Computed values

AlIn2N2As (Imm2) by r²SCAN+SOC → atomic volume 17.2 Å³ per atom
MgAl2S2Se2 (P1) by PET-OMAD-S (machine-learned potential) → atomic volume 23.3 Å³ per atom